r2SCAN+rVV10 run on adsorbed titanium cluster of 5 atoms on single-layer MoSe2, lowest form found, unreacted with the surface (remark: this method missed its lab check; rests on an intact structure that is metastable against reacting with the surface) finished: −E_form per atom of the adsorbed cluster, relative to isolated adatoms (positive = stable) = 1.12 eV, reaction energy for cluster(N) → cluster(N−1) + isolated adatom, all adsorbed = 1.50 eV, per-atom energy with the bulk metal as zero = 1.79 eV, average energy per atom needed to remove all atoms of the cluster from the surface to vacuum as free atoms = 3.09 eV, fragmentation energy into adsorbed clusters of 3 and 2 atoms = 1.76 eV
rev-vdW-DF2 run on Mn4/MoS2 monolayer, freestanding, with 1 in 16 top S atoms vacant, lowest form found, unreacted with the surface (remark: the same calculation in r2SCAN+rVV10 missed its lab check; each separated part has a vacancy of its own) finished: −E_form per atom of the adsorbed cluster, relative to isolated adatoms (positive = stable) = -0.81 eV, fragmentation energy into adsorbed clusters of 2 and 2 atoms = 0.29 eV
PBEsol run on Ta cluster with 3 atoms on Rh(111), lowest form found, unreacted with the surface (remark: the same calculation in r2SCAN+rVV10 missed its lab check) finished: −E_form per atom of the adsorbed cluster, relative to isolated adatoms (positive = stable) = -0.28 eV, reaction energy for cluster(N) → cluster(N−1) + isolated adatom, all adsorbed = -0.40 eV, per-atom energy with the bulk metal as zero = 0.51 eV, average energy per atom needed to remove all atoms of the cluster from the surface to vacuum as free atoms = 8.43 eV
r2SCAN+rVV10 run on In 3-atom cluster supported on TiN(111) with a complete NH layer occupying the next layer of N sites, lowest form found, unreacted with the surface (remark: this method missed its lab check; an idealized termination) finished: −E_form per atom of the adsorbed cluster, relative to isolated adatoms (positive = stable) = -0.21 eV, reaction energy for cluster(N) → cluster(N−1) + isolated adatom, all adsorbed = -0.38 eV, average energy per atom needed to remove all atoms of the cluster from the surface to vacuum as free atoms = 1.80 eV
RPBE run on a 6-atom Pd cluster on bare cubic TaN(100), distorted, lowest form found, unreacted with the surface (remark: the same calculation in r2SCAN+rVV10 missed its lab check; rests on an intact structure that is metastable against reacting with the surface; a soft, vacancy-free slab, unlike the real crystal) finished: −E_form per atom of the adsorbed cluster, relative to isolated adatoms (positive = stable) = 0.54 eV, reaction energy for cluster(N) → cluster(N−1) + isolated adatom, all adsorbed = 0.73 eV, average energy per atom needed to remove all atoms of the cluster from the surface to vacuum as free atoms = 2.94 eV, fragmentation energy into adsorbed clusters of 4 and 2 atoms = 1.61 eV, fragmentation energy into adsorbed clusters of 3 and 3 atoms = 1.78 eV
r2SCAN+rVV10 run on Mn5 cluster adsorbed on clean RuAl(110), lowest form found, unreacted with the surface (remark: this method missed its lab check; the program warned about an electronic state; the slab's magnetism may be an artefact) finished: −E_form per atom of the adsorbed cluster, relative to isolated adatoms (positive = stable) = 0.13 eV, average energy per atom needed to remove all atoms of the cluster from the surface to vacuum as free atoms = 3.63 eV, fragmentation energy into adsorbed clusters of 3 and 2 atoms = 0.01 eV
r2SCAN+rVV10 run on 4-atom Ni nanocluster on bare Si-Co-Si-terminated CoSi2(111), lowest form found, unreacted with the surface (remark: this method missed its lab check; the flat form isn't level) finished: −E_form per atom of the adsorbed cluster, relative to isolated adatoms (positive = stable) = -0.47 eV, reaction energy for cluster(N) → cluster(N−1) + isolated adatom, all adsorbed = -0.09 eV, per-atom energy with the bulk metal as zero = -0.43 eV, average energy per atom needed to remove all atoms of the cluster from the surface to vacuum as free atoms = 5.28 eV, fragmentation energy into adsorbed clusters of 2 and 2 atoms = 1.69 eV
PBEsol run on 2-atom Ti cluster on Si(100)-(2×1):H with one H on each dimer atom, lowest form found, including any reaction with the surface (remark: the same calculation in r2SCAN+rVV10 missed its lab check; an atom lies within the surface; it reacts with the surface, and a lower structure may well be missing) finished: −E_form per atom of the adsorbed cluster, relative to isolated adatoms (positive = stable) = 0.32 eV
r2SCAN+rVV10 run on 4-atom Mg cluster on the clean buckled-dimer Ge(100)-p(2×2) surface, lowest form found, unreacted with the surface (remark: this method missed its lab check; an atom lies within the surface; the flat form isn't level) finished: −E_form per atom of the adsorbed cluster, relative to isolated adatoms (positive = stable) = 0.12 eV, per-atom energy with the bulk metal as zero = -0.24 eV, average energy per atom needed to remove all atoms of the cluster from the surface to vacuum as free atoms = 2.05 eV, fragmentation energy into adsorbed clusters of 2 and 2 atoms = 0.31 eV